First-principles data

formula, symmetry, case, method, remark, result
BeCdHg4Zn2Te8, Cm, -, GGA-PBEsol, -, ΔEf -0.22 eV/atom
Sn6CoPd, "R-3, rhombohedral", -, MACE-MPA-0 (machine-learned potential), -, ΔEf -0.09 eV/atom
In3Sb2Te, "P63/mmc, hexagonal", -, PET-MAD-S 1.6 (machine-learned potential), -, elastic constant C44 10.69 GPa; Poisson's ratio (Voigt–Reuss–Hill average) 0.371; isotropic aggregate VP 3.141 km/s; polycrystalline transverse sound velocity 1.422 km/s; θD^el 155.7 K
pyrite-type SiN2, -, +1.2% uniaxial deformation along [001], GGA-PBEsol, doubtful, direction-averaged hole mass mh (harmonic mean) 0.699 mₑ
Sc3LuLi4Te8, "C2/m, monoclinic", -, HSE, -, calculated lowest direct band-gap energy E_dir 1.264 eV; direction-averaged hole mass mh (harmonic mean) 0.261 mₑ
Co3Cr2, "I4/mmm, tetragonal", at 20 gigapascals, GGA-PBEsol, doubtful, spin polarization near the Fermi level -5.07 %
Sr3C, Cmme, at 2 GPa, r²SCAN, -, maximum first-shell Sr–neighbour separation r_max 4.354 Å; volume change -11.61 %
NiPtPd2Si4, "Amm2, orthorhombic", -, OFR2, -, DOS near EF (about ±0.2 eV) 0.243 states/eV per atom
Sb, "Pm-3m, cubic", -, WC, -, DOS near EF (about ±0.2 eV) 0.499 states/eV per atom; average Fermi velocity 15.79 10⁵ m/s
GeSb2Te4, "R3m, rhombohedral", applied [1-100]–[0001] shear of +1.5%, BEEF-vdW, -, energy relative to the unstrained structure 0.177 meV per atom; shear stress component 0.120 GPa
ZrSe, "P63/mmc, hexagonal", -, DFT-LDA, -, DOS near EF (about ±0.2 eV) 0.357 states/eV per atom; average Fermi velocity 3.809 10⁵ m/s
Pt3NiSi8, "Pm-3m, cubic", (110) in-plane biaxial strain of -1.2%, r²SCAN, doubtful, 589 nm refractive index 3.478; 589 nm extinction coefficient 1.575